Relaxed structures from a DFT study of Ni(Me-amd) adsorbed on Si-terminated NiSi2(111) precovered with 5.2 Cl per nm²

They can include metastable forms and reference structures, such as a clean host or a free molecule. Learned potentials proposed many of the starting structures, and made any amorphous part.

A slab (C4Cl6H9N2Ni37Si72), relaxed in rev-vdW-DF2 with the first 54 atoms held:
130
Lattice="11.5344 0 0 -5.7672 9.9891 0 0 0 30" pbc="T T F"
Si 0 2.22 6
Si 3.845 2.22 6
Si 7.69 2.22 6
Si -1.922 5.55 6
Si 1.922 5.55 6
Si 5.767 5.55 6
Si -3.845 8.879 6
Si 0 8.879 6
Si 3.845 8.879 6
Ni 1.922 1.11 6.785
Ni 5.767 1.11 6.785
Ni 9.612 1.11 6.785
Ni 0 4.44 6.785
Ni 3.845 4.44 6.785
Ni 7.69 4.44 6.785
Ni -1.922 7.769 6.785
Ni 1.922 7.769 6.785
Ni 5.767 7.769 6.785
Si 0 0 7.57
Si 3.845 0 7.57
Si 7.69 0 7.57
Si -1.922 3.33 7.57
Si 1.922 3.33 7.57
Si 5.767 3.33 7.57
Si -3.845 6.659 7.57
Si 0 6.659 7.57
Si 3.845 6.659 7.57
Si 1.922 1.11 9.139
Si 5.767 1.11 9.139
Si 9.612 1.11 9.139
Si 0 4.44 9.139
Si 3.845 4.44 9.139
Si 7.69 4.44 9.139
Si -1.922 7.769 9.139
Si 1.922 7.769 9.139
Si 5.767 7.769 9.139
Ni 0 0 9.924
Ni 3.845 0 9.924
Ni 7.69 0 9.924
Ni -1.922 3.33 9.924
Ni 1.922 3.33 9.924
Ni 5.767 3.33 9.924
Ni -3.845 6.659 9.924
Ni 0 6.659 9.924
Ni 3.845 6.659 9.924
Si 0 2.22 10.709
Si 3.845 2.22 10.709
Si 7.69 2.22 10.709
Si -1.922 5.55 10.709
Si 1.922 5.55 10.709
Si 5.767 5.55 10.709
Si -3.845 8.879 10.709
Si 0 8.879 10.709
Si 3.845 8.879 10.709
Si -1.884 3.316 12.306
Si 1.936 3.317 12.305
Si 5.793 3.317 12.294
Si -3.812 6.634 12.299
Si 0.024 6.636 12.288
Si 3.867 6.633 12.296
Si -5.739 9.972 12.307
Si -1.911 9.98 12.278
Si 1.962 9.978 12.277
Ni 3.87 2.204 13.036
Ni 7.72 2.201 13.032
Ni 1.935 5.534 13.045
Ni 5.795 5.53 13.031
Ni 3.864 8.848 13.037
Ni -3.807 8.85 13.041
Ni 0.026 8.873 12.986
Ni 0.029 2.205 13.075
Ni -1.881 5.532 13.05
Si 5.795 1.108 13.837
Si 3.86 4.43 13.83
Si 7.725 4.428 13.83
Si 5.796 7.749 13.849
Si 1.949 1.086 13.86
Si 9.642 1.084 13.854
Si 0.029 4.426 13.949
Si -1.89 7.741 13.867
Si 1.947 7.74 13.862
Si 0.047 8.873 15.259
Si 3.872 2.206 15.465
Si 7.753 2.205 15.46
Si 1.933 5.542 15.547
Si 5.812 5.515 15.507
Si -3.789 8.835 15.486
Si 3.887 8.83 15.481
Si 0.047 2.199 15.563
Si -1.847 5.545 15.554
Ni 1.97 1.063 16.127
Ni 5.814 1.128 16.103
Ni 9.661 1.058 16.119
Ni 3.872 4.426 16.076
Ni 7.752 4.423 16.076
Ni 5.818 7.727 16.106
Ni -1.851 7.76 16.141
Ni 1.949 7.757 16.133
Ni 0.044 4.425 16.252
Si 7.77 0.021 16.94
Si 3.857 0.024 16.959
Si 2.011 3.28 17.014
Si 5.81 3.348 16.953
Si 9.608 3.275 17.013
Si -3.794 6.63 16.982
Si 3.885 6.636 16.987
Si -5.721 9.93 16.994
Si 0.049 6.613 17.317
Ni 0.047 8.943 17.486
Cl 5.803 3.494 19.041
H -0.008 4.375 19.016
Cl 2.319 2.94 19.07
Cl 9.283 2.904 19.064
N 0.08 6.452 19.118
Cl -3.632 6.658 19.078
Cl 3.746 6.668 19.086
Cl -5.724 9.95 19.087
N 0.13 8.751 19.381
H 5.911 0.845 19.558
C 0.014 5.152 19.782
C 0.151 7.56 19.92
C 0.221 9.957 20.206
H 0.897 4.976 20.411
H -0.902 5.06 20.383
H 6.954 0.025 20.736
H 5.167 0.021 20.939
C 0.264 7.35 21.403
H 1.167 6.765 21.632
H -0.598 6.781 21.78
H 0.319 8.297 21.944

A slab (C4Cl6H9N2Ni37Si72), relaxed in rev-vdW-DF2 with the first 54 atoms held:
130
Lattice="11.5344 0 0 -5.7672 9.9891 0 0 0 30" pbc="T T F"
Si 0 2.22 6
Si 3.845 2.22 6
Si 7.69 2.22 6
Si -1.922 5.55 6
Si 1.922 5.55 6
Si 5.767 5.55 6
Si -3.845 8.879 6
Si 0 8.879 6
Si 3.845 8.879 6
Ni 1.922 1.11 6.785
Ni 5.767 1.11 6.785
Ni 9.612 1.11 6.785
Ni 0 4.44 6.785
Ni 3.845 4.44 6.785
Ni 7.69 4.44 6.785
Ni -1.922 7.769 6.785
Ni 1.922 7.769 6.785
Ni 5.767 7.769 6.785
Si 0 0 7.57
Si 3.845 0 7.57
Si 7.69 0 7.57
Si -1.922 3.33 7.57
Si 1.922 3.33 7.57
Si 5.767 3.33 7.57
Si -3.845 6.659 7.57
Si 0 6.659 7.57
Si 3.845 6.659 7.57
Si 1.922 1.11 9.139
Si 5.767 1.11 9.139
Si 9.612 1.11 9.139
Si 0 4.44 9.139
Si 3.845 4.44 9.139
Si 7.69 4.44 9.139
Si -1.922 7.769 9.139
Si 1.922 7.769 9.139
Si 5.767 7.769 9.139
Ni 0 0 9.924
Ni 3.845 0 9.924
Ni 7.69 0 9.924
Ni -1.922 3.33 9.924
Ni 1.922 3.33 9.924
Ni 5.767 3.33 9.924
Ni -3.845 6.659 9.924
Ni 0 6.659 9.924
Ni 3.845 6.659 9.924
Si 0 2.22 10.709
Si 3.845 2.22 10.709
Si 7.69 2.22 10.709
Si -1.922 5.55 10.709
Si 1.922 5.55 10.709
Si 5.767 5.55 10.709
Si -3.845 8.879 10.709
Si 0 8.879 10.709
Si 3.845 8.879 10.709
Si -1.9 3.32 12.303
Si 1.941 3.307 12.294
Si 5.788 3.313 12.292
Si -3.823 6.643 12.304
Si 0.02 6.63 12.284
Si 3.868 6.634 12.292
Si -5.732 9.974 12.305
Si -1.905 9.975 12.283
Si 1.962 9.976 12.276
Ni 3.873 2.196 13.044
Ni 7.706 2.194 13.04
Ni 1.94 5.523 13.04
Ni 5.786 5.527 13.036
Ni 0.032 8.864 12.981
Ni 3.873 8.855 13.031
Ni 0.021 2.209 13.059
Ni -1.899 5.545 13.051
Ni -3.803 8.856 13.059
Si 9.638 1.091 13.849
Si 7.714 4.426 13.832
Si 1.958 7.734 13.837
Si 5.799 7.752 13.839
Si 1.949 1.09 13.865
Si 5.784 1.093 13.874
Si 0.014 4.432 13.899
Si 3.862 4.417 13.851
Si -1.89 7.751 13.906
Si 0.076 8.838 15.253
Si 0.039 2.205 15.5
Si 3.882 2.17 15.487
Si 7.723 2.196 15.474
Si 1.941 5.516 15.487
Si 5.8 5.519 15.51
Si 3.909 8.845 15.466
Si -1.876 5.547 15.553
Si -3.758 8.855 15.56
Ni 1.96 1.081 16.132
Ni 9.652 1.08 16.114
Ni 3.874 4.405 16.112
Ni 7.722 4.415 16.08
Ni 2.002 7.727 16.098
Ni 5.833 7.737 16.089
Ni 5.808 1.084 16.15
Ni 0.024 4.43 16.19
Ni -1.839 7.754 16.194
Si 1.976 3.3 16.916
Si 2.026 9.987 16.93
Si 5.801 3.317 16.977
Si 9.609 3.292 16.984
Si -3.798 6.629 16.989
Si 3.902 6.633 16.968
Si -5.742 9.948 16.978
Si 3.873 0.024 17.213
Si 0.126 6.557 17.284
Ni 0.115 8.856 17.462
H 0.334 4.231 18.941
Cl 9.373 3.14 19.069
Cl 5.742 3.393 19.071
N 0.373 6.317 19.06
Cl -3.707 6.645 19.079
Cl 3.881 6.665 19.075
Cl 5.629 9.949 19.063
Cl 3.297 0.438 19.205
N 0.419 8.619 19.341
H 6.22 0.712 19.57
C 0.568 5.003 19.678
C 0.539 7.421 19.857
H 1.613 4.865 20
C 0.672 9.808 20.162
H -0.107 4.856 20.533
H 1.729 9.854 20.476
H 0.022 9.837 21.049
C 0.869 7.198 21.305
H 1.771 6.575 21.396
H 0.048 6.663 21.807
H 1.044 8.137 21.832

A slab (C4Cl6H9N2Ni37Si72), relaxed in rev-vdW-DF2 with the first 54 atoms held:
130
Lattice="11.5344 0 0 -5.7672 9.9891 0 0 0 30" pbc="T T F"
Si 0 2.22 6
Si 3.845 2.22 6
Si 7.69 2.22 6
Si -1.922 5.55 6
Si 1.922 5.55 6
Si 5.767 5.55 6
Si -3.845 8.879 6
Si 0 8.879 6
Si 3.845 8.879 6
Ni 1.922 1.11 6.785
Ni 5.767 1.11 6.785
Ni 9.612 1.11 6.785
Ni 0 4.44 6.785
Ni 3.845 4.44 6.785
Ni 7.69 4.44 6.785
Ni -1.922 7.769 6.785
Ni 1.922 7.769 6.785
Ni 5.767 7.769 6.785
Si 0 0 7.57
Si 3.845 0 7.57
Si 7.69 0 7.57
Si -1.922 3.33 7.57
Si 1.922 3.33 7.57
Si 5.767 3.33 7.57
Si -3.845 6.659 7.57
Si 0 6.659 7.57
Si 3.845 6.659 7.57
Si 1.922 1.11 9.139
Si 5.767 1.11 9.139
Si 9.612 1.11 9.139
Si 0 4.44 9.139
Si 3.845 4.44 9.139
Si 7.69 4.44 9.139
Si -1.922 7.769 9.139
Si 1.922 7.769 9.139
Si 5.767 7.769 9.139
Ni 0 0 9.924
Ni 3.845 0 9.924
Ni 7.69 0 9.924
Ni -1.922 3.33 9.924
Ni 1.922 3.33 9.924
Ni 5.767 3.33 9.924
Ni -3.845 6.659 9.924
Ni 0 6.659 9.924
Ni 3.845 6.659 9.924
Si 0 2.22 10.709
Si 3.845 2.22 10.709
Si 7.69 2.22 10.709
Si -1.922 5.55 10.709
Si 1.922 5.55 10.709
Si 5.767 5.55 10.709
Si -3.845 8.879 10.709
Si 0 8.879 10.709
Si 3.845 8.879 10.709
Si -1.891 3.316 12.305
Si 1.936 3.32 12.286
Si 5.8 3.319 12.272
Si -3.824 6.647 12.293
Si 0.019 6.637 12.307
Si 3.863 6.649 12.295
Si -5.736 9.976 12.297
Si -1.896 9.957 12.281
Si 1.956 9.969 12.3
Ni 3.867 2.202 12.978
Ni 7.711 2.204 13.037
Ni 1.95 5.527 13.047
Ni 5.778 5.527 13.04
Ni 0.029 8.859 13.035
Ni 3.881 8.864 13.037
Ni 0.04 2.201 13.051
Ni -1.905 5.537 13.057
Ni -3.814 8.869 13.051
Si 5.799 1.081 13.837
Si 9.642 1.1 13.842
Si 1.948 7.753 13.831
Si 5.798 7.756 13.848
Si 1.946 1.089 13.895
Si 0.024 4.423 13.868
Si 3.861 4.419 13.872
Si 7.71 4.424 13.856
Si -1.892 7.762 13.885
Si 3.902 2.17 15.247
Si 5.791 5.523 15.443
Si 7.742 2.188 15.473
Si -1.884 5.528 15.502
Si 1.96 5.504 15.537
Si 0.045 8.844 15.521
Si -3.781 8.875 15.505
Si 3.902 8.864 15.511
Si 0.079 2.208 15.552
Ni 5.833 1.063 16.097
Ni 9.671 1.095 16.092
Ni 0.04 4.419 16.125
Ni 3.881 4.403 16.148
Ni 7.719 4.416 16.139
Ni 1.989 7.741 16.073
Ni 5.823 7.745 16.113
Ni 1.982 1.087 16.178
Ni -1.875 7.755 16.167
Si 5.857 3.325 16.918
Si -3.824 6.635 16.897
Si -1.89 3.302 16.99
Si 0.067 6.645 16.981
Si 3.892 6.642 16.966
Si -5.729 9.97 16.989
Si 1.979 9.962 16.965
Si 1.928 3.309 17.228
Si -1.921 9.877 17.27
Ni 3.965 2.181 17.45
H -2.622 7.645 18.954
Cl 7.645 0.027 19.061
Cl 9.413 3.375 19.072
Cl 0.224 6.726 19.064
Cl 3.943 6.652 19.064
N -2.007 9.643 19.06
Cl 5.773 9.976 19.087
Cl 1.365 3.514 19.246
N 4.201 1.91 19.338
H 4.477 3.969 19.58
C -2.503 8.428 19.711
C 4.081 0.718 19.866
C 4.616 3.05 20.158
H -3.486 8.612 20.173
H 5.681 2.971 20.437
H -1.8 8.046 20.462
H 4.004 3.143 21.067
C 4.296 0.45 21.328
H -0.766 9.604 21.453
H 3.351 0.162 21.813
H 4.7 1.322 21.846

A slab (Cl6Ni36Si72), relaxed in rev-vdW-DF2 with the first 54 atoms held:
114
Lattice="11.5344 0 0 -5.7672 9.9891 0 0 0 30" pbc="T T F"
Si 0 2.22 6
Si 3.845 2.22 6
Si 7.69 2.22 6
Si -1.922 5.55 6
Si 1.922 5.55 6
Si 5.767 5.55 6
Si -3.845 8.879 6
Si 0 8.879 6
Si 3.845 8.879 6
Ni 1.922 1.11 6.785
Ni 5.767 1.11 6.785
Ni 9.612 1.11 6.785
Ni 0 4.44 6.785
Ni 3.845 4.44 6.785
Ni 7.69 4.44 6.785
Ni -1.922 7.769 6.785
Ni 1.922 7.769 6.785
Ni 5.767 7.769 6.785
Si 0 0 7.57
Si 3.845 0 7.57
Si 7.69 0 7.57
Si -1.922 3.33 7.57
Si 1.922 3.33 7.57
Si 5.767 3.33 7.57
Si -3.845 6.659 7.57
Si 0 6.659 7.57
Si 3.845 6.659 7.57
Si 1.922 1.11 9.139
Si 5.767 1.11 9.139
Si 9.612 1.11 9.139
Si 0 4.44 9.139
Si 3.845 4.44 9.139
Si 7.69 4.44 9.139
Si -1.922 7.769 9.139
Si 1.922 7.769 9.139
Si 5.767 7.769 9.139
Ni 0 0 9.924
Ni 3.845 0 9.924
Ni 7.69 0 9.924
Ni -1.922 3.33 9.924
Ni 1.922 3.33 9.924
Ni 5.767 3.33 9.924
Ni -3.845 6.659 9.924
Ni 0 6.659 9.924
Ni 3.845 6.659 9.924
Si 0 2.22 10.709
Si 3.845 2.22 10.709
Si 7.69 2.22 10.709
Si -1.922 5.55 10.709
Si 1.922 5.55 10.709
Si 5.767 5.55 10.709
Si -3.845 8.879 10.709
Si 0 8.879 10.709
Si 3.845 8.879 10.709
Si -1.896 3.314 12.29
Si 1.95 3.313 12.288
Si 5.796 3.309 12.293
Si -3.817 6.642 12.303
Si 0.027 6.644 12.28
Si 3.871 6.641 12.294
Si -5.741 9.973 12.3
Si -1.895 9.972 12.293
Si 1.947 9.971 12.28
Ni 0.027 2.208 13.041
Ni 3.877 2.201 13.037
Ni 7.717 2.195 13.034
Ni -1.889 5.534 13.037
Ni 1.946 5.535 13.041
Ni 5.796 5.526 13.041
Ni -3.813 8.861 13.044
Ni 0.033 8.861 13.036
Ni 3.863 8.863 13.037
Si 1.951 1.095 13.848
Si 3.868 4.421 13.849
Si 7.724 4.417 13.832
Si 5.788 7.755 13.823
Si 5.794 1.091 13.855
Si 9.645 1.096 13.851
Si 0.028 4.422 13.864
Si 1.949 7.748 13.865
Si -1.888 7.754 13.852
Si 0.047 2.195 15.486
Si 3.896 2.188 15.484
Si 7.737 2.186 15.48
Si -1.871 5.518 15.483
Si 1.963 5.518 15.458
Si 5.816 5.514 15.529
Si 0.055 8.848 15.453
Si 3.884 8.85 15.486
Si -3.792 8.851 15.528
Ni 1.971 1.087 16.111
Ni 5.819 1.072 16.118
Ni 9.659 1.078 16.115
Ni 0.049 4.412 16.144
Ni 3.885 4.407 16.111
Ni 7.742 4.404 16.08
Ni -1.863 7.739 16.116
Ni 1.966 7.734 16.147
Ni 5.811 7.741 16.067
Si 1.975 3.297 16.934
Si 0.039 6.635 16.932
Si 1.97 9.971 16.94
Si -1.884 3.298 16.988
Si 5.82 3.297 16.982
Si -3.801 6.625 16.969
Si 3.897 6.631 16.974
Si -5.723 9.957 16.975
Si -1.873 9.962 16.989
Cl -3.815 6.636 19.043
Cl -1.851 3.312 19.068
Cl 5.81 3.307 19.06
Cl 3.875 6.643 19.054
Cl -5.713 9.951 19.052
Cl -1.883 9.965 19.07
